At the PBEsol level, Ag1 F1 Li2 O4 S1 in P-42m shows a calculated band gap of 1.95 eV.